Calculated properties

* Si(111) whose top-layer Si atoms each carry one F, etch step (*Si)3SiF + H2O(g) + H2O(g) → (*Si)3Si(OH) + HF(g) + H2O(g) (H2O replacing F, with a second H2O as the proton's relay), surface area of 1.15 nm² per cell: r2SCAN+rVV10 (remark: this method missed its lab check on barriers) activation barrier (from the adsorbed state) 0.33 eV, transition-state energy (relative to the separated reactants) -0.54 eV, reverse barrier (from the adsorbed products) 0.14 eV, overall barrier (largest rise from any state to a later one, desorption included) 1.15 eV